compound; space group; system; functional; remark; result
CaCo₄Sn₄Ge₂; I4̄2m; -; r2SCAN + SOC; -; "magnetic anisotropy energy density -0.0030 MJ/m³; magnetic anisotropy energy (MAE) -0.0009 meV per magnetic atom"
NdMnSi; P4/nmm; -; DFT-r2SCAN; -; total magnetic moment μ_tot excluding 4f electrons 0.00 μB per formula unit
triclinic ZnMoO₄; -; holes in the valence band; HSE06 + SOC; The holes are so heavy that they may hop rather than move in bands, which the calculation assumes; "maximum PF/τ at 300 K 4.2 ×10¹⁰ W/(m K² s); maximum PF/τ at 600 K 5.2 ×10¹⁰ W/(m K² s); maximum PF/τ at 900 K 5.9 ×10¹⁰ W/(m K² s)"
MgIr₂Ga; P4/mmm; recoil-free γ-ray resonance absorption by iridium-193; DFT-r2SCAN; -; "iridium quadrupole splitting Δ -0.18 mm/s; principal component of the electric field gradient at the iridium site -1.16 ×10²¹ V/m²; η of the EFG at Ir 0.00"
Sc₅CoIn₂; Pbam; -; DFT-r2SCAN; -; mean spins by Hirshfeld partitioning (Co) 1.43 μB
CrH₂Br₆; C2/c; -; r2SCAN+U+rVV10; -; "principal component of the electric field gradient at the chromium site 0.87 ×10²¹ V/m²; η of the EFG at Cr 0.65; principal component of the electric field gradient at the hydrogen site 1.75 ×10²¹ V/m²"
La₆CoAu₂; P2₁/c; recoil-free γ-ray resonance absorption by gold-197; DFT-r2SCAN; -; "gold quadrupole splitting Δ 1.36 mm/s; principal component of the electric field gradient at the gold site 11.6 ×10²¹ V/m²; η of the EFG at Au 0.84"
CeAuSn; P6₃/mmc; -; DFT-r2SCAN; -; "partial DOS of Ce 5d states at EF per eV and Ce atom 0.40; partial DOS of Ce 4f states at EF per eV and Ce atom 0.14; partial DOS of Au 5d states at EF per eV and Au atom 0.041; partial DOS of Sn 5s states at EF per eV and Sn atom 0.006; partial DOS of Sn 5p states at EF per eV and Sn atom 0.093"